Computed values

* HInO2 [Pmn21], (100) surface, 4.9 Å film: PBEsol γ_surf 1.4 J/m^2
* CaPd2Si2 [I4/mmm, No. 139], neutral vacant palladium site (Va_Pd), supercell of 25 atoms: TPSS electronic DOS in a window of about ±0.4 eV centered on the Fermi energy 0.506 states/eV per atom
* rubidium nickel trichloride [P63/mmc, No. 194], neutral vacant nickel site (Va_Ni), supercell of 30 atoms: HSE03 computed largest gap near E_F 2.894 eV, computed E_gap (HOMO-LUMO) 0.096 eV, total magnetic moment per cell 8 Bohr magnetons, highest spin magnetic moment among all atomic sites 1.624 Bohr magnetons
* CsCuCl2Br(100) slab [Cmcm, No. 63], film 10.8 angstroms in thickness: PBE total magnetic moment per atom 0.1 μB/atom